DFT results

Within r²SCAN, RuAl (CsCl prototype), Σ5 (310)[001] symmetric tilt GB, P on Ru site (one solute atom per 0.84 nm²) (remark: not checked against measurements) is found to have a solute segregation energy to the energetically preferred site from a substitutional site in bulk RuAl (negative if bound) of -2.39 eV.
Within r²SCAN, substitutional Si on Ru sites at the RuAl(110)/TiN(111) interface (N-terminated TiN) (substituting for Ru 0.7 Å from the interface plane, one solute atom per 1.64 nm², matched at 13:21 surface cells, rotated by 11.3°, TiN strained by 1.7% and -1.2%) (remark: not checked against measurements; an idealized interface, with no sites tried inside the TiN) is found to have an E_seg vs. substitutional solute in bulk RuAl (E_seg < 0: segregation favored) of -1.20 eV.